With scalar-relativistic r2SCAN, we obtain for the tellurium–lutetium neutral-atom pair in isolation (lowest-energy state found, separate α and β spatial orbitals) a net number of unpaired spins at a separation of 1.5 Å of 1, a net number of unpaired spins at a separation of 1.6 Å of 1, a net number of unpaired spins at a separation of 1.8 Å of 1, a net number of unpaired spins at a separation of 2 Å of 1, a net number of unpaired spins at a separation of 2.2 Å of 1 and a net number of unpaired spins at a separation of 2.4 Å of 1. Calculations on the reaction Si-H + HBr → Si-Br + H2 of one molecule with one Si-H bond in amorphous Si36N22C28H54 (SiCN:H, [H] = 39 at.%) (at one Si–H bond of length 1.49 Å chosen for an energetically low product, with nearest neighbours 1 H and 3 N for the attacked atom and 1 Si for the leaving atom) with rev-vdW-DF2 on r2SCAN+rVV10 geometries (remark: barely checked against measurements; the glass is a bond-switching model; other bonds change too; probably about 0.2 eV too low, to judge by coupled cluster on molecules) yield a ΔE‡ (relative to the separated gas molecule and glass) of 0.92 eV and a reaction barrier measured from the molecule's most stable state beside the bond of 0.60 eV. Calculations on the reaction NiCp2(g) + 3 SiH2I2(g) → NiSi2(s) + 2 CpH(g) + SiI2(g) + 4 HI(g) with rev-vdW-DF2 (remark: this method missed its lab check, putting depositions too far uphill) yield a ΔE_elec of reaction of 1.57 eV, a thermodynamic driving force as ΔG of reaction at 200 °C, each gas at 1 bar of -0.37 eV, a thermodynamic driving force as ΔG of reaction at 300 °C, each gas at 1 bar of -0.75 eV and a thermodynamic driving force as ΔG of reaction at 400 °C, each gas at 1 bar of -1.12 eV. With PBEsol on HSE06 geometries, we obtain for interstitial O next to interstitial O in β-Ga2O3 [C2/m] (charge -1, spin 1/2, about Ci symmetry, nucleus: Ga with 4 O at 1.84 to 1.88 Å, 2.48 Å from the atom with the most spin, mean of 2 alike) (remark: this charge is never the stable one; the isotropic part lacks core polarization) an A_iso(⁶⁹Ga) of -5.88 MHz and an axial hyperfine coupling constant b of ⁶⁹Ga (with A∥ = a + 2b) of 0.96 MHz. Calculations on the gas-phase dissociation AlMe2(OiPr)⁺ → AlMe(OiPr) + CH3⁺ with ωB97M-V//ωB97X-D3(BJ) (remark: not checked against measurements) yield a dissociation energy at 0 K of 4.41 eV. With HSE06+rVV10 on r2SCAN+rVV10 geometries, we obtain for one Ta atom on free-standing monolayer 1H-MoSe2 with one Se vacancy in the upper face (where it lands from above, in a periodic sheet of 80 atoms) an E_HOMO vs. vacuum level on the side with the atom of -4.51 eV and a LUMO level, with the atom-side vacuum level as zero of -3.72 eV. Calculations on the Σ3 (112)[1-10] symmetric tilt grain boundary in rock-salt ZrN with r²SCAN (remark: not checked against measurements) yield a W_sep (work of separation) of 2.76 J m⁻². With r²SCAN, we obtain for Zr-site Mo in amorphous Zr41Si11N48 (mean value over the sites sampled) (remark: not checked against measurements; a learned potential made the glass) a substitutional formation energy referenced to bulk Mo and bulk Zr of 3.03 eV. With rev-vdW-DF2//r2SCAN+rVV10, we obtain for the reaction [C2H3N3]* + Ru(tmm)(CO)3 → [C2H3N3]Ru(tmm)(CO)2* + CO (Ru(tmm)(CO)3 = tricarbonyl(trimethylenemethane)ruthenium) at a full inhibitor layer of 1,2,4-triazole (bound by triazole → C2H3N3*; 3.8 per nm²) on bare ruthenium(0001) (1.57 nm² supercell) (remark: not checked against measurements; from a constrained structure, not a true saddle) an E_TS − E(separated reactants) of 1.18 eV and an activation barrier from the adsorbed state of 1.74 eV. Calculations on the potassium–cadmium neutral-atom pair in isolation (lowest state found, φ defined by V(r) = (Z_1Z_2e²/4πε_0r)φ(r)) with scalar-relativistic r2SCAN (remark: not checked against measurements) yield a screening function of the repulsive pair potential at 3.25 Å of -1.14e-05 and a screening function of the repulsive pair potential at 3.5 Å of -3.35e-05. With DD-r2SCAN, we obtain for Pt on Ga's site in InGaZnO4 [P2/m] (with its cations ordered, net spin 1 μB at charge 0 and 0 μB at charge -1) (remark: from an extrapolated curve; such barriers missed their lab check, and real ones can be far lower) a classical barrier for hole capture at charge state -1 (configuration-coordinate diagram) of 0.56 eV. With HSE06 on r2SCAN geometries, we obtain for an O atom (neighbours Ga at 1.87 Å (which has 3 O), Zn at 2.08 Å (5 O), In at 2.12 Å (6 O), In at 2.28 Å (6 O); 3.2 Å from the defect) at an O vacancy (charge +1; the missing O was bonded to 1 In, 1 Ga and 1 Zn; nearest metals Ga at 1.9 Å, Zn at 2.4 Å, In at 2.5 Å, Zn at 2.9 Å and In at 3.5 Å) in amorphous phase of In-Ga-Zn-O with 4:2:3 cation stoichiometry (remark: a learned potential made the glass; it may ionize in a larger cell; this form is never the stable one in HSE06) an atomic s spin population ρ_s in the PAW sphere of 0.006 electrons and a spin-up minus spin-down p occupancy of the atom's PAW sphere of 0.038 electrons.